When TiNbSi2 (R-3m) is calculated with PET-MAD-S 1.6 (machine-learned potential), the formation energy is -0.4 eV/atom. We ran PBEsol on In7BAs8 (Pmm2) and found that its cell volume per atom is 26 Å^3/atom. We ran LDA on Ti6Ni7Ga16 (Fm-3m) (under an applied pressure of 1.5 GPa) and found that its electronic density of states near the Fermi level (within about 0.4 eV) is 0.431 states/eV per atom. We ran PBEsol on alpha-BiNbO4 and found that its relative total energy (P-4m2 phase taken as zero) is -228.8 meV/atom.